Task: estimate the PBE result for Nb3Sn [Pm-3m] (at 6 GPa).
Answer: mean density of states in a window of roughly ±0.2 eV centred on EF 0.997 states/eV per atom and average band velocity magnitude at EF 3.093 10⁵ m/s

Q: What does PBEsol give for L12 Pt3Ga [Pm-3m]?
A: The mean density of states in a window of roughly ±0.2 eV centred on EF is 0.623 states/eV per atom and the average band velocity magnitude at EF is 3.554 10⁵ m/s.

Q: What does r2SCAN give for orthorhombic zirconium tungsten carbide (ZrWC2) [No. 25]?
A: The mean density of states in a window of roughly ±0.2 eV centred on EF is 0.702 states/eV per atom and the average band velocity magnitude at EF is 3.085 10⁵ m/s.

Q: What does r2SCAN give for tetragonal CCu2OZn6 [No. 123]?
A: The mean density of states in a window of roughly ±0.2 eV centred on EF is 0.245 states/eV per atom.

Task: estimate the optB88-vdW result for AlB2-type B2Hf [No. 191] (+1.6% strain applied along the [0001] axis).
Answer: mean density of states in a window of roughly ±0.2 eV centred on EF 0.102 states/eV per atom, strain-induced change in total energy 2.987 meV atom⁻¹ and σ_uniaxial (tensile > 0) 6.020 GPa

Q: What does LDA give for Pt2Sn [P63/mmc] (at 20 GPa)?
A: The mean density of states in a window of roughly ±0.2 eV centred on EF is 0.381 states/eV per atom.

Task: estimate the PBEsol result for SrPdO2 [P4/mmm].
Answer: mean density of states in a window of roughly ±0.2 eV centred on EF 0.518 states/eV per atom and average band velocity magnitude at EF 2.545 10⁵ m/s

Q: What does r2SCAN give for cubic barium lead oxide (Ba3PbO) [No. 221] (fixed Sr3PbO cell)?
A: The mean density of states in a window of roughly ±0.2 eV centred on EF is 0.105 states/eV per atom.